First-principles data

At the PBEsol level, CdPb3Ga4O10 (P1) shows a ΘD (elastic) of 263.9 K.
According to PET-MAD-S 1.6 (machine-learned potential), orthorhombic Ta6CN5 (Amm2, No. 38) has a cell volume per atom of 12 Å3/atom.
At the GW (G0W0 from PBE) level, rhombohedral ordered In0.5Al0.5N (R3m, No. 160) (+3% isotropic strain within the (10-10) plane) shows a calculated band gap of 1.3 eV. Experimentally, In0.5Al0.5N (alloy, wurtzite, P63mc) has an optical gap of 2.56 eV (film, sputtered on sapphire, degenerate n-type 10^20-10^21 cm-3, Burstein-Moss shifted).
At the PBEsol level, tetragonal BaZnIn3 (I-4m2, No. 119) shows a density of electronic states g(E) within roughly 0.2 eV on either side of the Fermi level of 0.372 states/eV per atom, an elastic stiffness constant C11 of 62.75 GPa, an elastic stiffness constant C12 of 25.41 GPa, an elastic stiffness constant C13 of 37.60 GPa, an elastic stiffness constant C33 of 70.07 GPa and an elastic stiffness constant C44 of -5.49 GPa.
At the r²SCAN+D3(BJ)-ATM level, tetragonal ordered Mg0.2Zn0.8S (I-4, No. 82) shows a formation enthalpy of -1.2 eV/atom.
At the PBEsol level, orthorhombic Mn4Zn3GaGe4 (Amm2, No. 38) shows a lowest zone-centre optic mode frequency (negative when imaginary) of 90.07 1/cm.
According to PBEsol, rhombohedral ZnHfO3 (R3c, No. 161) (uniaxial strain ε = -0.75% along [1-100]) has a lowest zone-centre optic mode frequency (negative when imaginary) of 79.93 1/cm, a direction-averaged optical dielectric constant of 4.827 and a static refractive index n(0) averaged over directions of 2.197.
According to PBEsol+D3, Al2BAs3 (P3m1) (+3% biaxial strain in the (0001) plane) has a strain energy Es of 17.61 meV/atom and a mean in-plane stress σ∥ (positive = tensile) of 4.656 GPa.